compound	system	functional	remark	result
the reaction (EtCp)* → cyclo[C(CHCH3)CHCHCHCH]* + H* on Si-terminated NiSi2(111)	-	RPBE//rev-vdW-DF2	-	activation energy from the adsorbed reactant 0.98 eV
SiCl(CH$_{3}$)$_{3}$* dissociation to Si(CH$_{3}$)$_{3}$* + Cl* at the (111) surface of iridium	-	optB88-vdW//rev-vdW-DF2	the same calculation in rev-vdW-DF2 missed its lab check	activation energy from the adsorbed reactant 0.83 eV; saddle-point energy with respect to the gaseous reactant 0.12 eV
cleavage of hydrogen from surface-bound RuO(OH), with RuO$_{2}$ and H both staying adsorbed, on RuAl(100) terminated by aluminum	-	r2SCAN+rVV10//rev-vdW-DF2	the same calculation in rev-vdW-DF2 missed its lab check	activation energy from the adsorbed reactant 1.01 eV
the reaction Al(CH3)3Cl* → Al(CH3)2Cl* + CH3* on Al-terminated Al3Ti(110)	-	r2SCAN+rVV10//rev-vdW-DF2	the same calculation in rev-vdW-DF2 missed its lab check	activation energy from the adsorbed reactant 0.34 eV
reaction Ti(N(CH3)2)2(Cp)* → Ti(N(CH3)2)2* + (Cp)* on Al-terminated γ-TiAl(110)	-	r2SCAN+rVV10//rev-vdW-DF2	the same calculation in rev-vdW-DF2 missed its lab check; the saddle has no imaginary mode on a rigid slab; DFT didn't follow the whole path; the slab's lower magnetic state isn't used	activation energy from the adsorbed reactant 1.55 eV
cleavage of iodine from surface-bound MoOI$_{4}$, with MoOI$_{3}$ and I both staying adsorbed, on Mo$_{3}$Si(110) terminated by silicon	-	optB88-vdW//rev-vdW-DF2	the same calculation in rev-vdW-DF2 missed its lab check	activation energy from the adsorbed reactant 0.11 eV; saddle-point energy with respect to the gaseous reactant -4.14 eV
CHC(C)CH* fragmentation step giving CHCC* + CH* on an Mo(111) slab	-	r2SCAN+rVV10//rev-vdW-DF2	the same calculation in rev-vdW-DF2 missed its lab check; the barrier may be too low, as DFT didn't follow the whole path	activation energy from the adsorbed reactant 0.79 eV
the reaction SiHCl3* → SiHCl2* + Cl* on Mo/Si-terminated tetragonal MoSi2(110)	-	rev-vdW-DF2	this method missed its lab check	activation energy from the adsorbed reactant 0.19 eV; saddle-point energy with respect to the gaseous reactant -1.64 eV
cleavage of NH* to H* + N* on Rh(111) with a preadsorbed C adlayer of areal density 4.0 nm⁻²	A = 1.01 nm²	r2SCAN+rVV10//rev-vdW-DF2	the same calculation in rev-vdW-DF2 missed its lab check on clean surfaces' barriers; the layer rearranges into a higher form than its reference, and a lower one may exist; the slab's lower magnetic state isn't used	activation energy from the adsorbed reactant 1.23 eV
scission of surface-bound Al(CH$_{2}$CHCH$_{2}$)I into surface-bound AlI and CH$_{2}$CHCH$_{2}$ on the Al/Rh termination of RhAl(110)	-	r2SCAN+rVV10//rev-vdW-DF2	the same calculation in rev-vdW-DF2 missed its lab check	activation energy from the adsorbed reactant 0.34 eV
the reaction CH3CHOH* → CH2CHOH* + H* on Ru(0001)	-	r2SCAN+rVV10//rev-vdW-DF2	the same calculation in rev-vdW-DF2 missed its lab check	activation energy from the adsorbed reactant 0.40 eV
the reaction CH3CH* → CH3* + CH* on Si-terminated NbSi2(10-12)	-	r2SCAN+rVV10//rev-vdW-DF2	the same calculation in rev-vdW-DF2 missed its lab check	activation energy from the adsorbed reactant 1.96 eV